Calculated properties

## Nb2AlC MAX phase (P63/mmc, #194), Bi dopant on an Al site, 1 in 8
HSE results
substitution energy: 1.63 eV